Computed values

| Compound | System | Functional | Remark | Result |
|---|---|---|---|---|
| hydrogen-passivated Ge(100)-2×1 surface with a single H on every dimer atom | In atom (in C2H6In; bonded to 2 C, and to Ge of the surface) of the adsorbed product of the step Ge-H* + InMe3 → Ge-InMe2* + CH4, adsorbed at an areal density of 0.78/nm² | HSE06 ΔSCF on r2SCAN+rVV10 geometries | not checked against measurements; the product may have lower forms | In 3d5/2 CLS w.r.t. In bound to 3 C in gaseous Me3In -1.29 eV |
| hydroxylated cubic bixbyite In2O3(111) (3.4 bridging OH/nm²) | surface In atom (bonded to 5 O, and to O of the adsorbate; 1.4 Å below the adsorbate-free surface's top heavy atom; one of 2 alike) beside the adsorbed product of the step OH* + EtOH → OEt* + H2O, adsorbed at an areal density of 0.56/nm² | HSE06 ΔSCF on r2SCAN+rVV10 geometries | the product may have lower forms | binding energy offset of the indium 3d5/2 photoemission peak from the substrate's own peak 0.19 eV |
| pristine β-Si3N4(10-10) | In atom (in CH3In; bonded to C, and to 2 N of the surface) of reacted InMe3 (split into CH3In (on N) and 2 × CH3 (on Si)), adsorbed at an areal density of 0.76/nm² | r2SCAN ΔSCF on r2SCAN+rVV10 geometries | not checked against measurements; other products may be lower | In 3d5/2 CLS w.r.t. In bound to 3 C in gaseous Me3In 0.96 eV; initial-state In 3d5/2 binding-energy shift with respect to In bonded to 3 C in the gas-phase InMe3 molecule 2.34 eV; indium 3d5/2 core-level shift, final-state component, relative to In bonded to 3 C in gaseous trimethylindium (TMIn) -1.38 eV |
| pristine CoSi2(111) terminated by a complete Si–Co–Si triple layer | In atom (bonded to 3 C, and to Co of the surface) of intact adsorbed InMe3, adsorbed at an areal density of 0.91/nm² | r2SCAN ΔSCF on r2SCAN+rVV10 geometries | not checked against measurements; at best metastable, as a reacted form is lower | work-function-corrected In 3d5/2 core-level shift relative to In bonded to 3 C in gaseous InMe3 (adsorbate-free surface Φ added) -2.83 eV; initial-state part of the In 3d5/2 shift (relative to In bonded to 3 C in gaseous InMe3, after adding the adsorbate-free surface's work function) -0.11 eV; final-state (screening) part of the In 3d5/2 shift (relative to In bonded to 3 C in gaseous InMe3, after adding the adsorbate-free surface's work function) -2.72 eV |